Relaxed structures from a DFT study of Si on La's site next to Zr on La's site in La2O3 (P-3m1)

They can include metastable forms, forms that only their symmetry keeps from distorting, and reference structures, such as a clean host or a free molecule. Many lattices were held, and may come from another functional. Learned potentials proposed many of the starting structures, and made any amorphous part.

A supercell with the defect (26 La, 42 O, 1 Si and 1 Zr atoms, charge +2), relaxed in r2SCAN:
70
Lattice="9.8381 -3.408 0 1.9676 -10.224 -6.127 -1.9676 10.224 -6.127" pbc="T T T"
La 1.913 -1.118 -10.873
La -0.014 2.307 -10.772
La 7.801 -4.54 -10.67
La 5.932 -1.123 -10.705
O 1.957 1.168 -10.252
O 3.922 -2.291 -10.19
O 9.789 -5.745 -10.113
O 6.051 1.223 -10.084
O 7.9 -2.239 -9.963
O 1.924 -1.129 -8.516
O 3.949 2.237 -8.382
O 3.887 -4.52 -8.346
O 7.882 2.475 -8.311
O 9.933 -8.013 -8.24
O 5.854 -1.067 -8.239
O 0.006 2.321 -8.247
O 7.792 -4.51 -8.103
La 1.973 1.102 -7.769
La 2.058 -5.877 -7.679
La 9.834 -5.684 -7.721
La 3.867 -2.235 -7.741
La 5.986 1.256 -7.695
La 3.968 4.535 -7.696
La -0.028 4.639 -7.67
La 7.91 -9.191 -7.601
La 5.77 -5.734 -7.571
La 7.817 -2.182 -7.642
O 9.986 -10.421 -6.335
O 7.857 0.101 -6.168
O -0.013 6.887 -6.192
O 6.419 -10.295 -6.064
O 7.868 -6.866 -6.133
O 1.968 -2.93 -6.061
O 3.545 -0.189 -6.088
O 0.402 -0.125 -6.079
O 5.726 3.327 -6.109
O 4.034 6.754 -6.122
O 3.856 -6.352 -6.042
O 5.752 -3.296 -5.969
O 2.029 3.263 -6.033
O 7.409 6.646 -6.032
Zr 1.995 -1.169 -4.929
La 0.096 2.192 -4.758
La 5.952 -7.98 -4.699
La 7.897 -4.539 -4.655
La 3.912 2.26 -4.695
La 9.878 -7.756 -4.576
La 3.948 -4.457 -4.569
La 5.842 -1.173 -4.607
La 7.863 2.21 -4.578
La 1.977 5.657 -4.623
O 7.964 -2.246 -4.061
O 5.946 -5.664 -4.009
O 1.889 -5.601 -3.96
O 0.021 4.378 -3.968
O 10.169 -5.415 -3.908
O 2.007 0.778 -3.888
O 5.832 1.137 -3.905
O 3.57 -1.999 -3.823
O 3.868 4.401 -3.818
O 7.907 -4.606 -2.307
O 5.929 -1.246 -2.262
Si 2 1.059 -2.238
O 3.96 -4.473 -2.129
O 0.582 1.923 -2.102
O 3.365 1.972 -2.023
La 9.92 -5.471 -1.481
La 7.925 -2.366 -1.487
O 1.994 -0.41 -1.521
La 3.929 -2.138 -1.44

A supercell with the defect (26 La, 42 O, 1 Si and 1 Zr atoms, charge +2), relaxed in HSE06:
70
Lattice="9.8381 -3.408 0 1.9676 -10.224 -6.127 -1.9676 10.224 -6.127" pbc="T T T"
La 1.891 -1.131 -10.855
La -0.015 2.33 -10.753
La 7.798 -4.53 -10.663
La 5.918 -1.136 -10.696
O 1.948 1.17 -10.265
O 3.908 -2.287 -10.187
O 9.773 -5.756 -10.105
O 6.06 1.213 -10.085
O 7.906 -2.229 -9.969
O 1.908 -1.13 -8.518
O 3.89 -4.508 -8.356
O 3.948 2.222 -8.396
O 7.874 2.489 -8.312
O 9.937 -8.012 -8.24
O 5.845 -1.078 -8.244
O 0.005 2.333 -8.247
O 7.791 -4.494 -8.091
La 1.969 1.102 -7.774
La 2.063 -5.884 -7.7
La 9.823 -5.685 -7.722
La 3.853 -2.226 -7.745
La 7.816 -2.164 -7.656
La 5.991 1.255 -7.701
La 3.964 4.516 -7.703
La -0.043 4.654 -7.674
La 7.936 -9.22 -7.602
La 5.758 -5.722 -7.573
O 10.015 -10.448 -6.375
O 7.836 0.127 -6.197
O -0.014 6.936 -6.223
O 6.455 -10.302 -6.073
O 7.879 -6.854 -6.108
O 3.826 -6.305 -6.062
O 1.95 -2.914 -6.055
O 3.529 -0.216 -6.103
O 0.43 -0.099 -6.077
O 5.68 3.278 -6.1
O 7.383 6.605 -6.06
O 4.039 6.736 -6.089
O 2.048 3.229 -6.015
O 5.741 -3.298 -5.936
Zr 1.997 -1.162 -4.944
La 5.97 -7.994 -4.682
La 0.12 2.178 -4.744
La 3.922 2.272 -4.681
La 9.876 -7.734 -4.558
La 3.948 -4.464 -4.559
La 7.875 -4.539 -4.642
La 5.843 -1.189 -4.591
La 7.849 2.197 -4.562
La 1.989 5.66 -4.611
O 7.972 -2.247 -4.066
O 5.934 -5.681 -4.006
O 0.023 4.384 -3.989
O 1.878 -5.594 -3.945
O 10.161 -5.405 -3.916
O 2.024 0.779 -3.893
O 5.839 1.121 -3.885
O 3.565 -2.005 -3.825
O 3.871 4.412 -3.805
O 7.89 -4.618 -2.312
O 5.933 -1.269 -2.262
Si 2.01 1.063 -2.247
O 3.96 -4.486 -2.118
O 0.59 1.925 -2.131
O 3.36 1.987 -2.022
La 9.933 -5.45 -1.503
La 7.925 -2.381 -1.483
La 3.921 -2.137 -1.451
O 2.004 -0.401 -1.528

A supercell with the defect (26 La, 42 O, 1 Si and 1 Zr atoms, charge +2), relaxed in PBEsol:
70
Lattice="9.8381 -3.408 0 1.9676 -10.224 -6.127 -1.9676 10.224 -6.127" pbc="T T T"
La 1.891 -1.133 -10.856
La 7.795 -4.529 -10.664
La 5.919 -1.141 -10.696
La -0.011 2.333 -10.749
O 1.957 1.17 -10.259
O 3.906 -2.291 -10.186
O 9.774 -5.751 -10.102
O 6.056 1.207 -10.077
O 7.91 -2.226 -9.967
O 1.911 -1.132 -8.52
O 3.884 -4.516 -8.367
O 3.955 2.228 -8.396
O 0.014 2.33 -8.264
O 7.87 2.493 -8.318
O 9.924 -8.008 -8.25
O 5.85 -1.086 -8.246
O 5.348 -8.222 -8.144
O 7.786 -4.496 -8.098
La 1.976 1.1 -7.773
La 2.051 -5.883 -7.697
La 9.825 -5.682 -7.719
La 3.851 -2.233 -7.744
La 7.827 -2.161 -7.655
La 5.996 1.247 -7.697
La 3.966 4.518 -7.7
La -0.055 4.651 -7.671
La 7.94 -9.236 -7.606
La 5.747 -5.714 -7.576
O 10.007 -10.448 -6.388
O 7.856 0.143 -6.238
O -0.023 6.93 -6.217
O 6.467 -10.307 -6.084
O 7.906 -6.827 -6.052
O 3.819 -6.296 -6.071
O 1.949 -2.913 -6.071
O 3.532 -0.222 -6.11
O 0.434 -0.101 -6.082
O 5.681 3.284 -6.094
O 7.385 6.605 -6.058
O 4.049 6.75 -6.095
O 2.047 3.213 -6
O 5.721 -3.31 -5.939
Zr 1.998 -1.165 -4.946
La 5.984 -7.988 -4.675
La 0.126 2.171 -4.738
La 3.926 2.273 -4.681
La 9.866 -7.724 -4.558
La 3.942 -4.463 -4.553
La 7.873 -4.548 -4.647
La 5.828 -1.201 -4.594
La 7.848 2.201 -4.566
La 1.979 5.653 -4.614
O 7.962 -2.245 -4.075
O 5.925 -5.681 -3.995
O 0.016 4.382 -3.986
O 1.877 -5.594 -3.941
O 10.157 -5.402 -3.91
O 2.034 0.781 -3.898
O 5.845 1.107 -3.896
O 3.575 -2.011 -3.821
O 3.867 4.42 -3.811
O 7.889 -4.617 -2.313
O 5.927 -1.269 -2.264
Si 2.016 1.067 -2.239
O 3.958 -4.485 -2.109
O 0.579 1.932 -2.131
La 9.931 -5.451 -1.5
La 7.919 -2.381 -1.484
O 2.008 -0.412 -1.515
La 3.92 -2.145 -1.443

A supercell with the defect (26 La, 42 O, 1 Si and 1 Zr atoms, charge +2), relaxed in RPBE:
70
Lattice="9.8381 -3.408 0 1.9676 -10.224 -6.127 -1.9676 10.224 -6.127" pbc="T T T"
La 1.909 -1.124 -10.871
La 7.797 -4.536 -10.673
La 5.933 -1.123 -10.705
O 1.957 1.166 -10.268
O 3.92 -2.291 -10.194
O 9.782 -5.748 -10.115
O 6.053 1.221 -10.084
O 7.905 -2.235 -9.966
O 1.921 -1.13 -8.516
O 3.946 2.232 -8.384
O 3.889 -4.516 -8.345
O 7.88 2.476 -8.307
O 9.932 -8.01 -8.239
O 5.855 -1.07 -8.237
O 0.011 2.325 -8.25
O 5.347 -8.241 -8.125
O 7.788 -4.505 -8.096
La 1.972 1.101 -7.772
La 2.057 -5.869 -7.675
La 9.827 -5.684 -7.722
La 3.868 -2.235 -7.743
La 5.985 1.254 -7.692
La 3.97 4.531 -7.698
La -0.031 4.64 -7.67
La 7.914 -9.193 -7.602
La 5.769 -5.733 -7.57
La 7.824 -2.178 -7.642
O 9.992 -10.421 -6.338
O 7.856 0.106 -6.175
O -0.013 6.885 -6.191
O 6.43 -10.291 -6.066
O 7.876 -6.865 -6.133
O 1.968 -2.942 -6.068
O 3.556 -0.191 -6.093
O 0.391 -0.114 -6.083
O 5.718 3.322 -6.113
O 4.032 6.749 -6.117
O 3.851 -6.349 -6.045
O 5.745 -3.291 -5.959
O 2.031 3.26 -6.027
O 7.405 6.641 -6.039
Zr 2 -1.176 -4.935
La 0.103 2.191 -4.753
La 5.956 -7.984 -4.703
La 7.896 -4.535 -4.657
La 3.916 2.264 -4.698
La 1.956 -7.912 -4.65
La 9.875 -7.754 -4.577
La 3.95 -4.46 -4.569
La 5.842 -1.176 -4.609
La 7.863 2.207 -4.579
La 1.978 5.655 -4.625
O 7.968 -2.242 -4.065
O 5.947 -5.67 -4.014
O 1.886 -5.6 -3.963
O 0.02 4.38 -3.969
O 10.165 -5.416 -3.908
O 2.015 0.782 -3.887
O 5.832 1.136 -3.906
O 3.569 -2.006 -3.816
O 3.871 4.402 -3.817
O 7.904 -4.605 -2.308
O 5.932 -1.252 -2.262
Si 2.005 1.062 -2.221
O 3.962 -4.479 -2.126
O 0.573 1.931 -2.086
La 9.919 -5.472 -1.482
La 7.927 -2.364 -1.486
O 2 -0.42 -1.502
La 3.934 -2.146 -1.437
